Ca2Ni [Pnma] was studied in r²SCAN, where its formation energy per atom equals -0.08 eV/atom.